GAM run on Ca2BiTaO6 (space group R-3), neutral O self-interstitial (O_i), vs. pure elements, 30 atoms/cell (remark: doubtful: it includes the strain energy of another functional's geometry) finished: ΔEf = 0.7 eV
PET-MAD-S 1.6 (machine-learned potential) run on Ca2Ir3AuGe4 (space group P-4m2), neutral vacant Ge site (Va_Ge) (site 2 of 3), vs. pure elements, 40 atoms/cell finished: ΔEf = 1.8 eV